DFT results

compound & case & theory & remark & result \\
\hline
amorphous Si2N2O & reaction Si-N + HBr → Si-Br + H-N of one molecule with one Si-N bond, at one 1.76 Å bond picked as typical, with the attacked Si bonded to 1 O and 3 N, and the leaving N to 3 Si at angles of 134° and 139° to the bond, before the molecule comes & r²SCAN+rVV10 & a learned potential made the glass & Bader effective charge of the Si being attacked 3.11 e; QTAIM charge of the leaving N atom -2.26 e \\
amorphous SiCN:H dielectric whose H atomic fraction is 39% (represented by Si₃₆N₂₂C₂₈H₅₄) & reaction Si-CH3 + H2O → Si-OH + CH4 of one molecule with one Si-CH3 bond, before the molecule arrives at one representative 1.86 Å Si–C bond, attacked Si coordinated by 2 N and 2 C, leaving C by 3 H and 1 Si at 110°, 110° and 113° to that bond & r²SCAN+rVV10 & the glass is a bond-switching model & Bader effective charge of the Si being attacked 2.97 e; QTAIM charge of the leaving C atom -0.70 e \\
a-Si:H with 10 at.% H (H₁₂Si₁₀₈ model) & reaction Si-Si + NH3 → Si-NH2 + H-Si of one molecule with one Si-Si bond, at one 2.48 Å bond picked for a low transition state, with the attacked Si bonded to 1 H and 3 Si, and the leaving Si to 4 Si at angles of 101°, 118° and 126° to the bond, before the molecule comes & r²SCAN+rVV10 & a learned potential made the glass & Bader effective charge of the Si being attacked 0.75 e; QTAIM charge of the leaving Si atom 0.00 e \\
hydrogenated a-SiC containing 42 atom % H (Si₄₀C₄₄H₆₀ supercell) & reaction Si-CH3 + H2O → Si-OH + CH4 of one molecule with one Si-CH3 bond, at one 1.88 Å bond picked as typical, with the attacked Si bonded to 1 H and 3 C, and the leaving C to 3 H and 1 Si at angles of 109°, 111° and 115° to the bond, before the molecule comes & r²SCAN+rVV10 & the glass is a bond-switching model & Bader effective charge of the Si being attacked 2.74 e; QTAIM charge of the leaving C atom -0.74 e \\
amorphous SiOC (9 at.% C, no H, modeled as Si₄₂C₁₀O₆₄) & reaction Si-O + HCl → Si-Cl + H-O of one molecule with one Si-O bond, one typical site, d(Si–O) = 1.63 Å, ∠Si–O–Si = 134°, attacked Si coordination 4 O, leaving O coordination 2 Si, molecule not yet present & r²SCAN+rVV10 & the glass is a bond-switching model & Bader effective charge of the Si being attacked 3.26 e; QTAIM charge of the leaving O atom -1.63 e \\
a-SiOCN containing 11 at.% H (Si₄₀O₄₀N₁₈C₁₀H₁₄ cell) & reaction Si-C + NH3 → Si-NH2 + H-C of one molecule with one Si-C bond, at one 1.89 Å bond picked for a low transition state, with the attacked Si bonded to 2 O, 1 N and 1 C, and the leaving C to 2 H and 2 Si at angles of 101°, 111° and 118° to the bond, before the molecule comes & r²SCAN+rVV10 & the glass is a bond-switching model & Bader effective charge of the Si being attacked 3.09 e; QTAIM charge of the leaving C atom -1.39 e \\
amorphous hydrogenated silicon nitride (SiN:H) with 20 atomic percent hydrogen (simulation cell Si₄₄N₆₂H₂₆) & reaction Si-H + HBr → Si-Br + H2 of one molecule with one Si-H bond, at one 1.48 Å bond picked for a low product, with the attacked Si bonded to 1 H and 3 N, and the leaving H to 1 Si, before the molecule comes & r²SCAN+rVV10 & the glass is a bond-switching model & Bader effective charge of the Si being attacked 2.96 e; QTAIM charge of the leaving H atom -0.66 e \\
amorphous SiO₂ with one OH group per six Si atoms (Si₃₆O₇₅H₆ model) & reaction Si-O + HF → Si-F + H-O of one molecule with one Si-O bond, product of attack on a representative 1.62 Å Si–O bond, attacked Si initially coordinated by 4 O, leaving O by 2 Si at 142° to that bond & r²SCAN+rVV10 & the glass is a bond-switching model & Bader effective charge of the Si being attacked 3.26 e; QTAIM charge of the leaving O atom -1.48 e; Bader charge of the fluorine from the molecule -0.85 e; net atomic charge of the transferred H from Bader analysis 0.67 e \\
amorphous SiO2 of ordinary density, built by bond switching & reaction Si-O + H2O → Si-OH + H-O of one molecule with one Si-O bond, at one 1.62 Å bond picked as typical, with the attacked Si bonded to 4 O, and the leaving O to 2 Si at an angle of 157° to the bond, before the molecule comes & r²SCAN+rVV10 & the glass is a bond-switching model & Bader effective charge of the Si being attacked 3.27 e; QTAIM charge of the leaving O atom -1.65 e \\
organosilicate glass (SiCOH) with two methyl groups to three Si (modelled as Si27C18O45H54) & reaction Si-CH3 + CH3OH → Si-OCH3 + CH4 of one molecule with one Si-CH3 bond, at one 1.85 Å bond picked as typical, with the attacked Si bonded to 3 O and 1 C, and the leaving C to 3 H and 1 Si at angles of 111°, 111° and 111° to the bond, at the transition state & r²SCAN+rVV10 & the glass is a bond-switching model & Bader effective charge of the Si being attacked 3.18 e; QTAIM charge of the leaving C atom -0.59 e; Bader charge of the oxygen from the molecule -1.32 e; net atomic charge of the transferred H from Bader analysis 0.57 e \\
amorphous silicon oxyfluoride (SiOF) whose F atomic fraction is 7% (represented by Si₃₆F₈O₆₈) & reaction Si-F + HCl → Si-Cl + HF of one molecule with one Si-F bond, at one 1.58 Å bond picked for a low product, with the attacked Si bonded to 1 F and 3 O, and the leaving F to 1 Si, in the product & r²SCAN+rVV10 & the glass is a bond-switching model & Bader effective charge of the Si being attacked 3.21 e; Bader charge of the chlorine from the molecule -0.75 e \\
amorphous Si4O5N2 & reaction Si-O + HF → Si-F + H-O of one molecule with one Si-O bond, at one 1.61 Å bond picked as typical, with the attacked Si bonded to 2 O and 2 N, and the leaving O to 2 Si at an angle of 167° to the bond, at the transition state & r²SCAN+rVV10 & a learned potential made the glass; other bonds change too; a higher saddle may lie on the way & Bader effective charge of the Si being attacked 3.22 e; QTAIM charge of the leaving O atom -1.62 e; Bader charge of the fluorine from the molecule -0.86 e; net atomic charge of the transferred H from Bader analysis 0.69 e \\
non-crystalline SiOₓ of composition x = 1.75 (Si₄₀O₇₀ cell) & reaction Si-Si + H2O → Si-OH + H-Si of one molecule with one Si-Si bond, at one 2.35 Å bond picked for a low product and as typical, with the attacked Si bonded to 3 O and 1 Si, and the leaving Si to 3 O and 1 Si at angles of 102°, 103° and 132° to the bond, in the product & r²SCAN+rVV10 & the glass is a bond-switching model & Bader effective charge of the Si being attacked 3.25 e; QTAIM charge of the leaving Si atom 3.13 e; Bader charge of the oxygen from the molecule -1.47 e; net atomic charge of the transferred H from Bader analysis -0.66 e \\
Si₃₂C₁₆O₄₈H₃₂ model of organosilicate glass (SiCOH) in which one bridge in four is CH₂ & reaction Si-O + HCl → Si-Cl + H-O of one molecule with one Si-O bond, pre-reaction complex at a representative 1.62 Å Si–O bond, attacked Si coordinated by 4 O, leaving O by 2 Si at 144° to that bond & r²SCAN+rVV10 & the glass is a bond-switching model & Bader effective charge of the Si being attacked 3.27 e; QTAIM charge of the leaving O atom -1.64 e; Bader charge of the chlorine from the molecule -0.36 e; net atomic charge of the transferred H from Bader analysis 0.36 e \\
organosilicate glass (SiCOH) with one methyl group to three Si (modelled as Si30C10O55H30) & reaction Si-O + HCl → Si-Cl + H-O of one molecule with one Si-O bond, at one 1.65 Å bond picked for a low transition state, with the attacked Si bonded to 3 O and 1 C, and the leaving O to 2 Si at an angle of 122° to the bond, at the transition state & r²SCAN+rVV10 & the glass is a bond-switching model & Bader effective charge of the Si being attacked 3.07 e; QTAIM charge of the leaving O atom -1.54 e; Bader charge of the chlorine from the molecule -0.75 e; net atomic charge of the transferred H from Bader analysis 0.69 e \\
silicon-rich amorphous SiN:H containing 13 at.% hydrogen (modeled as Si₅₂N₅₆H₁₆) & reaction Si-N + NH3 → Si-NH2 + H-N of one molecule with one Si-N bond, at one 1.71 Å bond picked as typical, with the attacked Si bonded to 1 H and 3 N, and the leaving N to 3 Si at angles of 115° and 118° to the bond, at the transition state & r²SCAN+rVV10 & the glass is a bond-switching model; the attacked bond doesn't fully break & Bader effective charge of the Si being attacked 2.99 e; QTAIM charge of the leaving N atom -2.18 e; Bader charge of the nitrogen from the molecule -1.52 e; net atomic charge of the transferred H from Bader analysis 0.50 e \\
Si₃₂P₄O₇₄ model of phosphosilicate glass with one phosphorus atom per eight silicon atoms & reaction Si-O + HCl → Si-Cl + H-O of one molecule with one Si-O bond, at one 1.63 Å bond picked for a low product, with the attacked Si bonded to 4 O, and the leaving O to 2 Si at an angle of 137° to the bond, at the transition state & r²SCAN+rVV10 & the glass is a bond-switching model & Bader effective charge of the Si being attacked 3.23 e; QTAIM charge of the leaving O atom -1.54 e; Bader charge of the chlorine from the molecule -0.71 e; net atomic charge of the transferred H from Bader analysis 0.65 e \\
amorphous SiCN:H dielectric whose H atomic fraction is 21% (represented by Si₄₆N₃₂C₂₆H₂₈) & reaction Si-H + H2O → Si-OH + H2 of one molecule with one Si-H bond, at one 1.48 Å bond picked as typical, with the attacked Si bonded to 1 H, 1 N and 2 C, and the leaving H to 1 Si, at the transition state & r²SCAN+rVV10 & the glass is a bond-switching model & Bader effective charge of the Si being attacked 2.86 e; QTAIM charge of the leaving H atom -0.47 e; Bader charge of the oxygen from the molecule -1.35 e; net atomic charge of the transferred H from Bader analysis 0.36 e \\
a-Al₂SiO₅ & reaction Si-O + HF → Si-F + H-O of one molecule with one Si-O bond, at one 1.58 Å bond picked for a low transition state, with the attacked Si bonded to 4 O, and the leaving O to 1 Si and 1 Al at an angle of 142° to the bond, in the product & r²SCAN+rVV10 & a learned potential made the glass; other bonds change too; the attacked bond doesn't fully break & Bader effective charge of the Si being attacked 3.25 e; QTAIM charge of the leaving O atom -1.55 e; Bader charge of the fluorine from the molecule -0.89 e; net atomic charge of the transferred H from Bader analysis 0.69 e \\
organosilicate glass (SiCOH) with one methyl group to each Si (modelled as Si22C22O33H66) & reaction Si-O + H2O → Si-OH + H-O of one molecule with one Si-O bond, at one 1.63 Å bond picked as typical, with the attacked Si bonded to 3 O and 1 C, and the leaving O to 2 Si at an angle of 130° to the bond, in the product & r²SCAN+rVV10 & the glass is a bond-switching model & Bader effective charge of the Si being attacked 3.15 e; QTAIM charge of the leaving O atom -1.47 e; Bader charge of the oxygen from the molecule -1.45 e; net atomic charge of the transferred H from Bader analysis 0.64 e \\